{"formula": "C7H6ClNO2", "sg": "P-1", "case": "at 1.5 GPa", "xc": "HSE06+D3", "longest H bond length in the first coordination shell [Å]": 1.087, "relative volume change [%]": -9.314}
{"formula": "C20H8N2S4", "sg": "P21/c", "case": "at 1 GPa", "xc": "HSE06+D3", "longest H bond length in the first coordination shell [Å]": 1.081, "relative volume change [%]": -6.915}
{"formula": "C6H4ClNO2", "sg": "P1", "case": "at 2 GPa", "xc": "r²SCAN+D3(BJ)", "longest H bond length in the first coordination shell [Å]": 1.083, "relative volume change [%]": -10.01}
{"formula": "C52H46O4", "sg": "P-1", "case": "at 1 GPa", "xc": "rVV10", "longest H bond length in the first coordination shell [Å]": 1.105, "relative volume change [%]": -5.650}
{"formula": "C3H3N7S3", "sg": "P-1", "case": "at 3 GPa", "xc": "HSE06+D3", "longest H bond length in the first coordination shell [Å]": 1.091, "relative volume change [%]": -16.25}
{"formula": "Sn4H8N2S2", "sg": "C2/c", "case": "under biaxial strain of +1% in the (001) plane", "xc": "r²SCAN+rVV10", "longest H bond length in the first coordination shell [Å]": 1.719, "strain component in the direction normal to (001) [%]": -0.446}
{"formula": "C6H10O6", "sg": "C2", "case": "at 2 GPa", "xc": "HSE06+D3", "longest H bond length in the first coordination shell [Å]": 1.098, "relative volume change [%]": -8.634}
{"formula": "C10H18", "sg": "P21/c", "case": "at 1.5 GPa", "xc": "HSE06+D3", "longest H bond length in the first coordination shell [Å]": 1.099, "relative volume change [%]": -9.860}
{"formula": "C5H4N2Se2", "sg": "P21/m", "case": "under biaxial strain of -1% in the (010) plane", "xc": "r²SCAN+D3(BJ)", "longest H bond length in the first coordination shell [Å]": 1.085, "strain component in the direction normal to (010) [%]": 0.513}
{"formula": "C10H4N2S2", "sg": "P-1", "case": "at 2 GPa", "xc": "r²SCAN+D3(BJ)", "longest H bond length in the first coordination shell [Å]": 1.081, "relative volume change [%]": -10.21}
{"formula": "C2H6Br5SeTa", "sg": "Cmc21", "xc": "r²SCAN+D3(BJ)", "longest H bond length in the first coordination shell [Å]": 1.088}
{"formula": "C12H8Br2AuN4", "sg": "P-1", "case": "at 5 GPa", "xc": "r²SCAN+D3(BJ)", "longest H bond length in the first coordination shell [Å]": 1.082, "relative volume change [%]": -17.80}